Q: What does r²SCAN+rVV10 give for the reaction In-O-H* + SiH3(NiPr2) → In-O-SiH3* + HNiPr2 (next cycle's ligand exchange; following O-H* + InMe3 → O-InMe2* + CH4 and then O-InMe2* + H2O → O-InMe(OH)* + CH4 and then O-InMe(OH)* + H2O → O-In(OH)2* + CH4; the grafted In is bonded to one O and one OH of the surface) on α-cristobalite SiO2(101) with 4.9 single silanols per nm² (1.63 nm² cell) (remark: not checked against measurements; other bonds change too; the starting surface has a lower form)?
A: The net energy change from isolated reactants to isolated products is -0.69 eV, the energy of the adsorbed products relative to the separated reactants, prior to desorption is -2.11 eV and the energy of desorption of the volatile reaction product is 1.42 eV.

Task: estimate the RPBE//rev-vdW-DF2 result for the conversion of adsorbed CHCHCCH(O)CH2CH2CCH and adsorbed oxygen into adsorbed CHCHCCH(O)CH2CH2CC and adsorbed OH on Rh(100) (remark: not checked against measurements).
Answer: ΔrE for separately adsorbed species -0.19 eV

Task: estimate the rev-vdW-DF2 result for H atom transfer from adsorbed SiHI3 to the Si-terminated Mo5Si3(110) surface, leaving SiI3* (remark: not checked against measurements).
Answer: ΔrE for separately adsorbed species -1.62 eV

Q: What does r²SCAN+rVV10//rev-vdW-DF2 give for the reaction Al(Me-amd)I2* → Al(Me-amd)I* + I* on Al/Cu-terminated η2-CuAl(001) (axes b < c < a) (Me-amd: N,N'-dimethylacetamidinate) (remark: this method puts whole depositions too far uphill)?
A: The ΔrE for separately adsorbed species is -0.24 eV.

Task: estimate the optB88-vdW//rev-vdW-DF2 result for COOH(ads) → CO2(ads) + H(ads) on C54-TiSi2(131) (Si/Ti termination, a < b < c) (remark: not checked against measurements).
Answer: ΔrE for separately adsorbed species -0.61 eV

Task: estimate the rev-vdW-DF2 result for H2* → 2 H* on Ru(10-15) with 1.8 nm⁻² of preadsorbed 2,4-dimethylpentadienyl (1.69 nm² cell, dmpd: 2,4-dimethylpentadienyl) (remark: not checked against measurements; an adsorbed state may be short-lived; it may split as it lands).
Answer: ΔrE for separately adsorbed species -0.75 eV

Task: estimate the r²SCAN+rVV10//rev-vdW-DF2 result for the surface reaction cyclo[CH(SiI)CHCHCHCH]* → (C5H5)* + SiI* over the Co/Si-terminated (110) plane of CoSi2 (remark: not checked against measurements).
Answer: ΔrE for separately adsorbed species -0.47 eV

Task: estimate the optB88-vdW//rev-vdW-DF2 result for the reaction IrF4* → IrF3* + F* on Ir(100) (remark: this method puts whole depositions too far uphill).
Answer: ΔrE for separately adsorbed species -0.62 eV